DFT results

## reaction Ru(cymene)* + O* → Ru* + cyclo[C(CH(CH3)2)CHCHC(CH3)(O)CHCH]* on Ru(10-15), cymene: p-cymene
r2SCAN+rVV10//rev-vdW-DF2 results
remark: the same calculation in rev-vdW-DF2 missed its lab check; only an estimate, as no saddle converged
activation energy Ea (reference: reactants adsorbed separately): 3.23 eV

## cyclo[C(CHCH)CCCHCHCH]* + O* → cyclo[C(CHC)CCCHCHCH]* + OH* on Mo(321)
RPBE//rev-vdW-DF2 results
activation energy Ea (reference: reactants adsorbed separately): 1.10 eV